At the r²SCAN+SOC level, CdZnTe2 [P3m1] shows a thermopower of the undoped material at 600 K assuming DOS-proportional scattering of -848 uV/K and a thermopower of the undoped material at 900 K assuming DOS-proportional scattering of -576 uV/K.

At the HSE06+SOC level, Sr3AlSb3 [Cmce] shows a thermopower of the undoped material at 600 K assuming DOS-proportional scattering of -326 uV/K and a thermopower of the undoped material at 900 K assuming DOS-proportional scattering of -194 uV/K.

According to r²SCAN+SOC, Pd5ZnSe [P4/mmm] (remark: The undoped crystal's own electrons and holes change the coefficient by 10 μV/K or more up to 10²¹ per cm³ at 300 K, up to 10²¹ at 600 K and up to 10²¹ at 900 K, and the second set's often at heavier doping and lower temperature too. Those values hang on the overlap, and on giving electrons and holes the same relaxation time. r2SCAN can close a real gap. HSE06 gives these bands no gap) has a thermopower of the undoped material at room temperature assuming DOS-proportional scattering of 26 uV/K, a thermopower of the undoped material at 600 K assuming DOS-proportional scattering of 34 uV/K and a thermopower of the undoped material at 900 K assuming DOS-proportional scattering of 33 uV/K.

At the r²SCAN+SOC level, Ag₃BiCd₂O₆ [C2/m] (remark: The undoped crystal's own electrons and holes change the coefficient by 10 μV/K or more up to 10²¹ per cm³ at 300 K, up to 10²¹ at 600 K and up to 10²¹ at 900 K, and the second set's often at heavier doping and lower temperature too. Those values, of which some even have their sign reversed, hang on the overlap, and on giving electrons and holes the same relaxation time. r2SCAN can close a real gap. HSE06 gives these bands a gap of 0.76 eV) shows a thermopower of the undoped material at room temperature assuming DOS-proportional scattering of -65 uV/K, a thermopower of the undoped material at 600 K assuming DOS-proportional scattering of -63 uV/K and a thermopower of the undoped material at 900 K assuming DOS-proportional scattering of -62 uV/K.

At the HSE06+SOC level, BaSr3Bi4O12 [P1] shows a thermopower of the undoped material at 600 K assuming DOS-proportional scattering of -786 uV/K and a thermopower of the undoped material at 900 K assuming DOS-proportional scattering of -520 uV/K.

According to r²SCAN+SOC, vysotskite (palladium sulfide) [P4₂/m] (remark: The undoped crystal's own electrons and holes change the coefficient by 10 μV/K or more up to 10¹⁹ per cm³ at 300 K, up to 10²⁰ at 600 K and up to 10²¹ at 900 K, and the second set's often at heavier doping and lower temperature too. Those values, of which some even have their sign reversed, hang on the gap, and on giving electrons and holes the same relaxation time. r2SCAN usually makes a gap too narrow. HSE06 gives these bands a gap of 0.87 eV) has a thermopower of the undoped material at room temperature assuming DOS-proportional scattering of -294 uV/K, a thermopower of the undoped material at 600 K assuming DOS-proportional scattering of -162 uV/K and a thermopower of the undoped material at 900 K assuming DOS-proportional scattering of -120 uV/K.

According to HSE06+SOC, Y₃Pd₂Si₃ [Cmcm] has a thermopower of the undoped material at room temperature assuming DOS-proportional scattering of -12 uV/K, a thermopower of the undoped material at 600 K assuming DOS-proportional scattering of -16 uV/K and a thermopower of the undoped material at 900 K assuming DOS-proportional scattering of -14 uV/K.

According to HSE06+SOC, YScN₂ [P4/mmm] has a thermopower of the undoped material at 600 K assuming DOS-proportional scattering of -474 uV/K and a thermopower of the undoped material at 900 K assuming DOS-proportional scattering of -363 uV/K.

According to r²SCAN+SOC, Li₃DySb₂ [P3̄m1] (remark: The undoped crystal's own electrons and holes change the coefficient by 10 μV/K or more up to 10¹⁹ per cm³ at 300 K, up to 10²⁰ at 600 K and up to 10²⁰ at 900 K, and the second set's often at heavier doping and lower temperature too. Those values, of which some even have their sign reversed, hang on the overlap, and on giving electrons and holes the same relaxation time. r2SCAN can close a real gap. In the DFT code and without spin-orbit coupling, HSE06 gives these bands a gap of 0.12 eV) has a thermopower of the undoped material at room temperature assuming DOS-proportional scattering of 62 uV/K, a thermopower of the undoped material at 600 K assuming DOS-proportional scattering of 57 uV/K and a thermopower of the undoped material at 900 K assuming DOS-proportional scattering of 52 uV/K.

According to r²SCAN+SOC, AgCuInGaTe4 [I-4] (remark: The undoped crystal's own electrons and holes change the coefficient by 10 μV/K or more up to 10¹⁸ per cm³ at 600 K and up to 10¹⁹ at 900 K, and the second set's often at heavier doping and lower temperature too. Those values, of which some even have their sign reversed, hang on the gap, and on giving electrons and holes the same relaxation time. r2SCAN usually makes a gap too narrow. HSE06 gives these bands a gap of 0.90 eV) has a thermopower of the undoped material at room temperature assuming DOS-proportional scattering of -712 uV/K, a thermopower of the undoped material at 600 K assuming DOS-proportional scattering of -351 uV/K and a thermopower of the undoped material at 900 K assuming DOS-proportional scattering of -233 uV/K.

At the HSE06+SOC level, Te₂Se [R3m] shows a thermopower of the undoped material at room temperature assuming DOS-proportional scattering of -675 uV/K, a thermopower of the undoped material at 600 K assuming DOS-proportional scattering of -328 uV/K and a thermopower of the undoped material at 900 K assuming DOS-proportional scattering of -211 uV/K.

At the r²SCAN+SOC level, NaTa₃N₅ [Cmcm] (remark: The undoped crystal's own electrons and holes change the coefficient by 10 μV/K or more up to 10²¹ per cm³ at 300 K, up to 10²¹ at 600 K and up to 10²¹ at 900 K, and the second set's often at heavier doping and lower temperature too. Those values hang on the overlap, and on giving electrons and holes the same relaxation time. r2SCAN can close a real gap. HSE06 gives these bands no gap) shows a thermopower of the undoped material at room temperature assuming DOS-proportional scattering of 9 uV/K, a thermopower of the undoped material at 600 K assuming DOS-proportional scattering of 17 uV/K and a thermopower of the undoped material at 900 K assuming DOS-proportional scattering of 25 uV/K.

According to r²SCAN+SOC, Ag2BeSnS4 [I-4] has a thermopower of the undoped material at 900 K assuming DOS-proportional scattering of -735 uV/K.

According to r²SCAN+SOC, Cu₂WTe₄ [I4̄2m] (remark: The undoped crystal's own electrons and holes change the coefficient by 10 μV/K or more up to 10¹⁸ per cm³ at 600 K and up to 10¹⁹ at 900 K, and the second set's often at heavier doping and lower temperature too. Those values hang on the gap, and on giving electrons and holes the same relaxation time. r2SCAN usually makes a gap too narrow. HSE06 gives these bands a gap of 0.95 eV) has a thermopower of the undoped material at room temperature assuming DOS-proportional scattering of 704 uV/K, a thermopower of the undoped material at 600 K assuming DOS-proportional scattering of 473 uV/K and a thermopower of the undoped material at 900 K assuming DOS-proportional scattering of 358 uV/K.

At the r²SCAN+SOC level, HoAuGe [P6₃mc] (remark: The undoped crystal's own electrons and holes change the coefficient by 10 μV/K or more up to 10²⁰ per cm³ at 300 K, up to 10²⁰ at 600 K and up to 10²⁰ at 900 K, and the second set's often at heavier doping and lower temperature too. Those values, of which some even have their sign reversed, hang on the overlap, and on giving electrons and holes the same relaxation time. r2SCAN can close a real gap. In the DFT code and without spin-orbit coupling, HSE06 gives these bands no gap) shows a thermopower of the undoped material at room temperature assuming DOS-proportional scattering of 99 uV/K, a thermopower of the undoped material at 600 K assuming DOS-proportional scattering of 55 uV/K and a thermopower of the undoped material at 900 K assuming DOS-proportional scattering of 40 uV/K.

According to HSE06+SOC, La3Au3Bi4 [I-43d] has a thermopower of the undoped material at room temperature assuming DOS-proportional scattering of -798 uV/K, a thermopower of the undoped material at 600 K assuming DOS-proportional scattering of -422 uV/K and a thermopower of the undoped material at 900 K assuming DOS-proportional scattering of -285 uV/K.

According to r²SCAN+SOC, Cu2CdSnTeSe3 [Cm] (remark: The undoped crystal's own electrons and holes change the coefficient by 10 μV/K or more up to 10¹⁹ per cm³ at 300 K, up to 10²⁰ at 600 K and up to 10²⁰ at 900 K, and the second set's often at heavier doping and lower temperature too. Those values, of which some even have their sign reversed, hang on the gap, and on giving electrons and holes the same relaxation time. r2SCAN usually makes a gap too narrow. HSE06 gives these bands a gap of 0.53 eV) has a thermopower of the undoped material at room temperature assuming DOS-proportional scattering of -67 uV/K, a thermopower of the undoped material at 600 K assuming DOS-proportional scattering of -36 uV/K and a thermopower of the undoped material at 900 K assuming DOS-proportional scattering of -26 uV/K.

At the HSE06+SOC level, La₂Ti₂O₅Se₂ [C2/m] shows a thermopower of the undoped material at 900 K assuming DOS-proportional scattering of 596 uV/K.

At the r²SCAN+SOC level, silver(III) oxide [Fdd2] (remark: The undoped crystal's own electrons and holes change the coefficient by 10 μV/K or more up to 10¹⁹ per cm³ at 600 K and up to 10²⁰ at 900 K, and the second set's often at heavier doping and lower temperature too. Those values, of which some even have their sign reversed, hang on the gap, and on giving electrons and holes the same relaxation time. r2SCAN usually makes a gap too narrow. HSE06 gives these bands a gap of 1.71 eV) shows a thermopower of the undoped material at 600 K assuming DOS-proportional scattering of -610 uV/K and a thermopower of the undoped material at 900 K assuming DOS-proportional scattering of -418 uV/K.

At the r²SCAN+SOC level, BiInSe₃ [R3m] (remark: The undoped crystal's own electrons and holes change the coefficient by 10 μV/K or more up to 10¹⁸ per cm³ at 600 K and up to 10¹⁹ at 900 K, and the second set's often at heavier doping and lower temperature too. Those values hang on the gap, and on giving electrons and holes the same relaxation time. r2SCAN usually makes a gap too narrow. HSE06 gives these bands a gap of 0.64 eV) shows a thermopower of the undoped material at room temperature assuming DOS-proportional scattering of -364 uV/K, a thermopower of the undoped material at 600 K assuming DOS-proportional scattering of -225 uV/K and a thermopower of the undoped material at 900 K assuming DOS-proportional scattering of -161 uV/K.

At the r²SCAN+SOC level, Sn₂Sb₂Te₄S [P3̄m1] (remark: The undoped crystal's own electrons and holes change the coefficient by 10 μV/K or more up to 10¹⁸ per cm³ at 300 K, up to 10¹⁹ at 600 K and up to 10²⁰ at 900 K, and the second set's often at heavier doping and lower temperature too. Those values hang on the gap, and on giving electrons and holes the same relaxation time. r2SCAN usually makes a gap too narrow. HSE06 gives these bands a gap of 0.11 eV) shows a thermopower of the undoped material at room temperature assuming DOS-proportional scattering of 16 uV/K, a thermopower of the undoped material at 600 K assuming DOS-proportional scattering of 14 uV/K and a thermopower of the undoped material at 900 K assuming DOS-proportional scattering of 13 uV/K.

At the HSE06+SOC level, Ca₂GeSe₃ [Immm] shows a thermopower of the undoped material at 900 K assuming DOS-proportional scattering of -877 uV/K.

At the r²SCAN+SOC level, AgGaO2 [Pna21] (remark: The undoped crystal's own electrons and holes change the coefficient by 10 μV/K or more up to 10¹⁹ per cm³ at 600 K and up to 10²⁰ at 900 K, and the second set's often at heavier doping and lower temperature too. Those values, of which some even have their sign reversed, hang on the gap, and on giving electrons and holes the same relaxation time. r2SCAN usually makes a gap too narrow. HSE06 gives these bands a gap of 1.78 eV; The holes are so heavy that they may hop rather than move in bands, which the calculation assumes) shows a thermopower of the undoped material at 600 K assuming DOS-proportional scattering of -439 uV/K and a thermopower of the undoped material at 900 K assuming DOS-proportional scattering of -269 uV/K.

At the HSE06+SOC level, Cd₃O₂S [Cc] shows a thermopower of the undoped material at 600 K assuming DOS-proportional scattering of -940 uV/K and a thermopower of the undoped material at 900 K assuming DOS-proportional scattering of -610 uV/K.